{"compound": "monoclinic GaSi3C3N", "space_group": "Pm", "method": "r2SCAN", "mean phonon frequency (Ga) [cm-1]": 236, "mean phonon frequency (Si) [cm-1]": 474, "mean phonon frequency (C) [cm-1]": 726, "mean phonon frequency (N) [cm-1]": 633}
{"compound": "tetragonal CaCo2Si2", "space_group": "I4/mmm", "method": "r2SCAN", "mean phonon frequency (Ca) [cm-1]": 205, "mean phonon frequency (Co) [cm-1]": 235, "mean phonon frequency (Si) [cm-1]": 331}
{"compound": "monoclinic Cu2ScO4", "space_group": "C2/c", "method": "r2SCAN", "mean phonon frequency (Cu) [cm-1]": 257, "mean phonon frequency (Sc) [cm-1]": 242, "mean phonon frequency (O) [cm-1]": 455}
{"compound": "orthorhombic dicobalt silicide", "space_group": "Pnma", "method": "r2SCAN", "mean phonon frequency (Co) [cm-1]": 226, "mean phonon frequency (Si) [cm-1]": 322}